Calculated properties

Formula; Space group; Case; Functional; Calculated band gap [eV]; experiment
tetragonal BaHAt; P4/nmm, tetragonal; -; PBEsol0; 4.10; -
tetragonal manganese gallium silicide MnGaSi; I4/mmm, tetragonal; (001) in-plane biaxial strain of +2%, no out-of-plane cell relaxation; HISS; 0.00; -
chalcopyrite CuInS2; I-42d; -2% biaxial strain in the (100) plane; GGA-PBEsol; 0.00; unstrained CuInS2 (tetragonal, I-42d): band gap 1.5 eV (direct)
Ge5Si2C; Cmm2; at 16 GPa; GGA-PBEsol; 0.00; -
monoclinic ordered Hf0.5Zr0.5S2; P2/m, monoclinic; -; LDA; 0.75; -
Sc2MoGa5; I4mm; -; HSE; 0.00; -
NiSe2; P-3m1; -; HSE06+D3(BJ); 0.00; -
triclinic AlGaZnSe3Te; P1, triclinic; -; HSE; 2.57; -
tetragonal Ti-W-In compound Ti2WIn; P4/mmm, tetragonal; -; GGA-PBEsol; 0.00; -
orthorhombic Ti-Mo-Pt-Ni compound TiMoPtNi; Pmmm, orthorhombic; at the lattice parameters of VMoPtNi; GGA-PBEsol; 0.00; -
monoclinic Mg3RbKGeP4; P2, monoclinic; -; rSCAN; 1.14; -
B11 AuTi; P4/nmm, tetragonal; +2.4% uniaxial deformation along [001], cell otherwise fixed; r²SCAN; 0.00; -
orthorhombic titanium tantalum antimonide TiTa2Sb; Ama2, orthorhombic; -; HSE; 0.00; -
rhombohedral magnesium niobium oxide Mg3Nb2O8; R-3m, rhombohedral; -; GGA-PBEsol; 4.49; -
orthorhombic magnesium orthovanadate; Cmce, orthorhombic; +3.6% uniaxial deformation along [001], cell otherwise fixed; r²SCAN; 3.67; unstrained Mg3V2O8 (Cmce): optical gap 3.85 eV (fundamental absorption boundary, optical absorption)
monoclinic gadolinium tantalate; P2/c, monoclinic; (001) in-plane biaxial strain of +2%, no out-of-plane cell relaxation; GGA-PBEsol; 3.35; -
Cs4Au2PBi; Amm2; -; HSE; 1.59; -
chalcopyrite-type CuPN2; -; +0.75% uniaxial strain parallel to [110]; GLLB-SC; 3.85; -
tetragonal strontium selenide Sr2Se3; I4_1md, tetragonal; -; HISS+SOC; 1.65; -
trigonal ordered ZnS0.5Te0.5; P3m1, trigonal; -; optB88-vdW; 0.23; ZnS0.5Te0.5 (alloy): band gap 2.36 eV
MoN; P63/mmc; +0.5% uniaxial strain along [0001]; rev-vdW-DF2; 0.00; unstrained MoN (hexagonal, ordered, P63mc): band gap 0 eV (a metal, no gap)
trigonal tin(II) iodide; P3m1, trigonal; shear strain of +1.12% between the [0001] and [1-100] directions; HSE; 2.33; unstrained SnI2 (C2/m): band gap 2.4 eV
kesterite ZnAg2GeS4; I-4, tetragonal; -; HSE12; 2.52; ZnAg2GeS4 (phase not stated): band gap 2.5 eV (powder)
Te2Se; R3m; at 0.5 GPa; MN15; 1.77; -